Computed values

At the PBE0-D3(BJ)//ωB97X-D3(BJ) level, gaseous InMe2 (name: dimethylindium) (remark: not checked against measurements) shows a vertical ionization energy of 6.82 eV, an adiabatic ionization energy (AIE) of 5.81 eV, an electron affinity (vertical) of 0.74 eV, an adiabatic electron affinity EA_ad of 1.16 eV and a VDE of the anion of 1.38 eV.